Formula & Symmetry & Functional & Result \\
\hline
Ca2TaN3 & Cmc21 & r2SCAN & Fröhlich polaron coupling constant for holes 2.74; hole-polaron binding energy Eb 199 meV; polaron effective mass mp* (holes) 6.2 m₀; effective LO phonon energy ħω_LO 70 meV \\
SrTiSiO5 & C2/c & r2SCAN & Fröhlich polaron coupling constant for holes 5.05; hole-polaron binding energy Eb 400 meV; effective LO phonon energy ħω_LO 73 meV \\
Zr2Pd2InBi & I-42d, #122 & r2SCAN & Fröhlich polaron coupling constant for holes 0.190; hole-polaron binding energy Eb 4.7 meV; polaron effective mass mp* (holes) 0.98 m₀; effective LO phonon energy ħω_LO 25 meV \\
SrCa2S3 & Immm, #71 & r2SCAN & Fröhlich polaron coupling constant for holes 2.20; hole-polaron binding energy Eb 90 meV; polaron effective mass mp* (holes) 1.3 m₀; effective LO phonon energy ħω_LO 40 meV \\
perovskite TbRhO3 & - & r2SCAN & Fröhlich polaron coupling constant for holes 1.54; hole-polaron binding energy Eb 70 meV; polaron effective mass mp* (holes) 2.6 m₀; effective LO phonon energy ħω_LO 44 meV \\
La4N2Se2S & C2/m, #12 & r2SCAN & Fröhlich polaron coupling constant for holes 1.86; hole-polaron binding energy Eb 69 meV; polaron effective mass mp* (holes) 1.1 m₀; effective LO phonon energy ħω_LO 36 meV \\
CH5FO4PSc & P2_12_12_1, #19 & r²SCAN+rVV10 and r²SCAN & Fröhlich polaron coupling constant for holes 7.75; effective LO phonon energy ħω_LO 66 meV \\
LaAgGeTe3 & P2_1/m, #11 & r²SCAN+rVV10 and r²SCAN & Fröhlich polaron coupling constant for holes 0.869; hole-polaron binding energy Eb 16 meV; polaron effective mass mp* (holes) 0.50 m₀; effective LO phonon energy ħω_LO 18 meV \\